DFT results

Compound  System  Theory  Remark  Result
gaseous WCl2  name: tungsten dichloride  ωB97M-V//ωB97X-D3(BJ)  a ground state's spin is unsure  W 5d contribution to the hole orbital after ionisation without geometry relaxation 70 %; Cl 3p contribution to the hole orbital after ionisation without geometry relaxation 27 %; root-mean-square radius of the orbital emptied on vertical ionisation 1.6 angstrom
gaseous WCl4(NH2)  name: amidotetrachlorotungsten  ωB97M-V//ωB97X-D3(BJ)  -  W 5d contribution to the hole orbital after ionisation without geometry relaxation 65 %; Cl 3p contribution to the hole orbital after ionisation without geometry relaxation 28 %; root-mean-square radius of the orbital emptied on vertical ionisation 1.7 angstrom
gaseous WH2F2  name: difluorodihydridotungsten  ωB97M-V//ωB97X-D3(BJ)  a ground state's spin is unsure  W 5d contribution to the hole orbital after ionisation without geometry relaxation 81 %; F 2p contribution to the hole orbital after ionisation without geometry relaxation 16 %; root-mean-square radius of the orbital emptied on vertical ionisation 1.2 angstrom
gaseous WCp2H2  name: bis(cyclopentadienyl)dihydridotungsten  ωB97M-V//ωB97X-D3(BJ)  -  W 5d contribution to the hole orbital after ionisation without geometry relaxation 75 %; C 2p contribution to the hole orbital after ionisation without geometry relaxation 22 %; root-mean-square radius of the orbital emptied on vertical ionisation 1.7 angstrom
gaseous W(CO)4(SMe2)  name: tetracarbonyl(dimethyl sulfide)tungsten  ωB97M-V//ωB97X-D3(BJ)  -  W 5d contribution to the hole orbital after ionisation without geometry relaxation 60 %; O 2p contribution to the hole orbital after ionisation without geometry relaxation 21 %; C 2p contribution to the hole orbital after ionisation without geometry relaxation 14 %; root-mean-square radius of the orbital emptied on vertical ionisation 1.9 angstrom
gaseous WCl5(NCMe)  name: (acetonitrile)pentachlorotungsten  ωB97M-V//ωB97X-D3(BJ)  -  W 5d contribution to the hole orbital after ionisation without geometry relaxation 61 %; Cl 3p contribution to the hole orbital after ionisation without geometry relaxation 34 %; root-mean-square radius of the orbital emptied on vertical ionisation 1.8 angstrom